{"compound": "LaAs2", "space_group": "P21/c", "system": "(10-2) surface", "method": "DFT (r2SCAN)", "surface energy [J/m²]": 0.60}
{"compound": "Bi2Sb2Te3Se3", "space_group": "R3m", "system": "(10-17) surface", "method": "r²SCAN+rVV10", "surface energy [J/m²]": 0.46}
{"compound": "Sr5Nb4O15", "space_group": "P-3m1", "system": "(01-12) surface", "method": "DFT (r2SCAN)", "surface energy [J/m²]": 1.04}
{"compound": "InGa3N4", "space_group": "Pmn21", "system": "(010) surface", "method": "DFT (r2SCAN)", "surface energy [J/m²]": 1.68}
{"compound": "BSe4Y5", "space_group": "I4/m, tetragonal", "system": "(110) face", "method": "DFT (r2SCAN)", "surface energy [J/m²]": 0.77}
{"compound": "N4Ta2Tm", "space_group": "Cmcm, orthorhombic", "system": "(023) face", "method": "DFT (r2SCAN)", "surface energy [J/m²]": 1.88}
{"compound": "BW3", "space_group": "Cmcm, orthorhombic", "system": "(131) face", "method": "DFT (r2SCAN)", "surface energy [J/m²]": 3.34}
{"compound": "B2 ZnZr", "system": "(310) face", "method": "DFT (r2SCAN)", "surface energy [J/m²]": 2.02}
{"compound": "C3NTa6", "space_group": "R3, rhombohedral", "system": "(2-1-13) face", "method": "DFT (r2SCAN)", "surface energy [J/m²]": 2.76}
{"compound": "Sc2Si4Ti3", "space_group": "P21/c, monoclinic", "system": "(11-3) face", "method": "DFT (r2SCAN)", "surface energy [J/m²]": 1.97}
{"compound": "PRbSn", "space_group": "P63mc, hexagonal", "system": "(11-20) face", "method": "r²SCAN+rVV10", "surface energy [J/m²]": 0.58}
{"compound": "Cd3Te2S", "space_group": "Cmc21", "system": "(100) surface", "method": "r²SCAN+rVV10", "surface energy [J/m²]": 0.36}
{"compound": "ε-OTi", "system": "(10-11) face", "method": "DFT (r2SCAN)", "surface energy [J/m²]": 1.73}
{"compound": "BiCaSc", "space_group": "P4/nmm, tetragonal", "system": "(001) face", "method": "DFT (r2SCAN)", "surface energy [J/m²]": 0.42}
{"compound": "Zr2Zn", "space_group": "I4/mmm", "system": "(102) surface", "method": "r²SCAN+rVV10", "surface energy [J/m²]": 2.04}
{"compound": "Ca2Ge3Zn", "space_group": "P63/mmc, hexagonal", "system": "(10-13) face", "method": "DFT (r2SCAN)", "surface energy [J/m²]": 0.89}
{"compound": "As2Se5", "space_group": "Fdd2, orthorhombic", "system": "(001) face", "method": "r²SCAN+rVV10", "remark": "may be polar", "surface energy [J/m²]": 0.36}
{"compound": "TmPdP", "space_group": "Pnma", "system": "(210) surface", "method": "r²SCAN+rVV10", "surface energy [J/m²]": 1.34}
{"compound": "ordered BeSn0.5Si0.5P2", "space_group": "I-4, tetragonal", "system": "(114) face", "method": "DFT (r2SCAN)", "remark": "may be polar", "surface energy [J/m²]": 1.19}
{"compound": "O6SbTiY", "space_group": "P312, trigonal", "system": "(11-22) face", "method": "DFT (r2SCAN)", "surface energy [J/m²]": 1.16}
{"compound": "AsCoNb", "space_group": "Pnma, orthorhombic", "system": "(100) face", "method": "DFT (r2SCAN)", "surface energy [J/m²]": 1.89}
{"compound": "Hf2Si", "space_group": "I4/mcm", "system": "(211) surface", "method": "r²SCAN+rVV10", "surface energy [J/m²]": 2.51}
{"compound": "InGa2Te3", "space_group": "C2/m", "system": "(20-1) surface", "method": "r²SCAN+rVV10", "surface energy [J/m²]": 0.27}
{"compound": "As2La3Se", "space_group": "Immm, orthorhombic", "system": "(103) face", "method": "DFT (r2SCAN)", "surface energy [J/m²]": 0.63}